{"compound": "Ti₃SiO₈", "space_group": "Immm", "method": "DFT-LDA", "remark": "doubtful: it includes the strain energy of another functional's geometry", "mixing enthalpy with respect to P42/mnm TiO₂ and P42/mnm SiO₂ [meV atom⁻¹]": 39.60}